Calculated properties

Measurements on CuGaS2 (I-42d) find an electronic permittivity of 6.15 (chalcopyrite). Within PBEsol, chalcopyrite CuGaS2 is found to have a clamped-ion dielectric permittivity ε(∞) of 8.85.